Task: estimate the r2SCAN+rVV10 result for monoclinic HgAg2GeTe3S (#8).
Answer: theoretical band gap 0.3 eV

Task: estimate the r²SCAN result for monoclinic VLi4O4F (#9).
Answer: density 2.43 g/cm³, energy above competing phases 42 meV/atom and cohesive energy 4.95 eV/atom

Task: estimate the Boltzmann equation in r2SCAN+U result for orthorhombic MoLaO3 (#62).
Answer: share of the lattice thermal conductivity that is tunnelling between modes at 300 K by the Boltzmann equation in r2SCAN+U 7.17 % and mean width of the phonons, as a share of their frequency, at 300 K by the Boltzmann equation in r2SCAN+U 2.20 %

Task: estimate the r²SCAN result for rhombohedral Zn7Ta6 (#166).
Answer: net magnetic moment 0.0 μB/atom

Task: estimate the r2SCAN+rVV10 result for orthorhombic SnInCuS4 (#74).
Answer: lattice thermal conductivity along a at 300 K by the Boltzmann equation in r2SCAN 5.43 W/(m K), lattice thermal conductivity along b at 300 K by the Boltzmann equation in r2SCAN 4.28 W/(m K), lattice thermal conductivity along c at 300 K by the Boltzmann equation in r2SCAN 5.17 W/(m K), free path beyond which half of the heat is carried at 300 K by the Boltzmann equation in r2SCAN 97.7 nm, mean lattice thermal conductivity with one isotope of each element at 300 K by the Boltzmann equation in r2SCAN 4.99 W/(m K) and share of the heat-carrying phonons' scattering that is by four-phonon collisions in r2SCAN with dispersion forces at 300 K 10.7 %

Task: estimate the r²SCAN result for cubic Rh7Er4Ge6 (#229).
Answer: phonon-limited resistivity at 300 K along the best direction in r2SCAN 48.34 μΩ cm

Q: What does r2SCAN+rVV10 give for the (100) surface plane of monoclinic Sc2GeTe4 (#12) (remark: may be polar)?
A: The surface energy is 0.6 J/m2.

Q: What does r²SCAN give for Zn3AlRhO6 (R3m)?
A: The bulk modulus is 188 GPa.

Task: estimate the HSE06 result for monoclinic NbCuO3 (#12).
Answer: lattice thermal conductivity in its best direction at 300 K by the Boltzmann equation in HSE06 4.27 W/(m K)

Q: What does r2SCAN+rVV10 give for olivine-type Mg2SiS4 (Pnma)?
A: The lattice thermal conductivity along a at 300 K by the Boltzmann equation in r2SCAN is 3.70 W/(m K), the lattice thermal conductivity along b at 300 K by the Boltzmann equation in r2SCAN is 5.00 W/(m K), the lattice thermal conductivity along c at 300 K by the Boltzmann equation in r2SCAN is 7.32 W/(m K), the free path beyond which half of the heat is carried at 300 K by the Boltzmann equation in r2SCAN is 34.5 nm, the mean lattice thermal conductivity with one isotope of each element at 300 K by the Boltzmann equation in r2SCAN is 5.44 W/(m K) and the share of the heat-carrying phonons' scattering that is by four-phonon collisions at 300 K by the Boltzmann equation in r2SCAN is 5.5 %.

Task: estimate the r²SCAN result for hexagonal Ir6SrB4 (#191).
Answer: density 13.50 g/cm³, energy above competing phases 63 meV/atom, cohesive energy 6.65 eV/atom and states at Fermi level 0.38 per eV per atom

Task: estimate the r²SCAN result for tetragonal InZn2AgTe4 (#121).
Answer: lattice thermal conductivity along a at 300 K by the Boltzmann equation in r2SCAN 3.85 W/(m K), lattice thermal conductivity along b at 300 K by the Boltzmann equation in r2SCAN 3.85 W/(m K), lattice thermal conductivity along c at 300 K by the Boltzmann equation in r2SCAN 3.62 W/(m K), free path beyond which half of the heat is carried at 300 K by the Boltzmann equation in r2SCAN 111.0 nm, mean lattice thermal conductivity with one isotope of each element at 300 K by the Boltzmann equation in r2SCAN 3.80 W/(m K) and share of the heat-carrying phonons' scattering that is by four-phonon collisions at 300 K by the Boltzmann equation in r2SCAN 21.2 %